Computed values

crystal	case	theory	remark	maximum Gibbs energy rise from the reactants or any minimum to a later transition state at 25 °C [kJ mol⁻¹]	log₁₀(k_TST/s⁻¹) per bond (25 °C, [etchant] = 1 M)	log_10 of the per-bond second-order Eyring rate constant (M⁻¹ s⁻¹) at 25 °C in the dilute limit
OH⁻-induced Si–Si cleavage of Si(OH)₃-SiH₃ in water (cluster model for Si)	with 6 extra explicit water molecules and 1 M etchant, via an associative route	ωB97M-V/SMD//B3LYP-D4	this method missed its lab check	55.3	3.1	7.1